Computed values

optB86b-vdW predicts that BaBiAu2Te2 (P-3m1) has a heat of formation of -0.56 eV/atom. r²SCAN+rVV10 predicts that Li3ScTiV3Co5Ge5 (Cm) has a heat of formation of -0.42 eV/atom. r²SCAN+U gives holmium nickelate (P21/c) a heat of formation of -2.55 eV/atom. HSEsol predicts that CsCuZnTiSe4 (Ama2) has a heat of formation of -1.08 eV/atom. r²SCAN+rVV10 gives NH4Na2Tl3Be2InAlF14 (P1) a heat of formation of -2.52 eV/atom. r²SCAN+rVV10 gives Sr2GeI2 (P21/m) a heat of formation of -1.46 eV/atom. optB88-vdW gives SnBi3Sb6 (R3m) a heat of formation of 0.01 eV/atom. PBEsol predicts that InHf6N4 (R-3m) has a heat of formation of -1.44 eV/atom. r2SCAN gives In4S3 (P2/m) a heat of formation of -0.57 eV/atom. rev-vdW-DF2 gives Au4Sb3 (R-3m) a heat of formation of -0.01 eV/atom. r2SCAN gives Ir6Sn5Bi (P-62m) a heat of formation of -0.19 eV/atom. r2SCAN gives Cu3Zn2Ga (Pmma) a heat of formation of -0.10 eV/atom.